## Pb7Sn3 (C2/m), on the lattice of In7Sn3
SevenNet-0 (machine-learned potential) results
remark: doubtful: it relaxed to a cell whose proportions differ from the given one's by over 8%; without LO-TO splitting
top zone-centre optical mode: 85 cm⁻¹

## LuAgOS (Cmme)
DFT-r2SCAN results
remark: without LO-TO splitting
top zone-centre optical mode: 547 cm⁻¹

## Ti4CN3 (#47)
PET-OMAD-S (machine-learned potential) results
remark: without LO-TO splitting
top zone-centre optical mode: 686 cm⁻¹

## tetragonal rutile stannic oxide, biaxially strained by +3% in the (100) plane
DFT-PBEsol results
remark: without LO-TO splitting
top zone-centre optical mode: 708 cm⁻¹
experiment: unstrained SnO2 (rutile, P42/mnm): highest zone-centre phonon 782 cm⁻¹ (single crystal, B2g, Raman active)

## Cs2ScO6Cl (Fm-3m)
DFT (LDA) results
remark: without LO-TO splitting
top zone-centre optical mode: 445 cm⁻¹

## Sb3AlNAs3 (#8), biaxially strained by +1.5% in the (001) plane
DFT-r2SCAN results
remark: doubtful: it relaxed to a cell whose proportions differ from the given one's by over 8%; without LO-TO splitting
top zone-centre optical mode: 690 cm⁻¹

## TiRuTe (#216), cell parameters taken from TiFeTe
DFT-r2SCAN results
remark: without LO-TO splitting
top zone-centre optical mode: 302 cm⁻¹

## ThSi2-type yttrium disilicide (#141), +3% biaxial (110) strain at constant perpendicular cell length
PET-OMat-S (machine-learned potential) results
remark: without LO-TO splitting
top zone-centre optical mode: 347 cm⁻¹

## ordered SnZnSe1.5Te0.5 (#8)
PET-OMAD-S (machine-learned potential) results
remark: without LO-TO splitting
top zone-centre optical mode: 214 cm⁻¹

## RuCu5 (#155)
PET-OMAD-S (machine-learned potential) results
remark: without LO-TO splitting
top zone-centre optical mode: 260 cm⁻¹

## LaPtNAs (#129)
PET-OMat-S (machine-learned potential) results
remark: without LO-TO splitting
top zone-centre optical mode: 654 cm⁻¹

## modified-fluorite ruthenium oxide
DFT-r2SCAN results
remark: without LO-TO splitting
top zone-centre optical mode: 616 cm⁻¹
experiment: RuO2 (rutile, P42/mnm): highest zone-centre phonon 715 cm⁻¹ (B2g, highest of Raman-active modes only, Raman scattering)

## In2Al2N3As (#35)
DFT-PBEsol results
remark: without LO-TO splitting
top zone-centre optical mode: 608 cm⁻¹

## Ni5In (#189)
DFT-r2SCAN results
remark: doubtful; without LO-TO splitting
top zone-centre optical mode: 268 cm⁻¹

## Hg3NI3 (Pm)
DFT-HSE06 results
remark: without LO-TO splitting
top zone-centre optical mode: 546 cm⁻¹

## Cd3AsClI2 (#6), cell parameters taken from Cd3SbClI2
HSE12s results
remark: without LO-TO splitting
top zone-centre optical mode: 211 cm⁻¹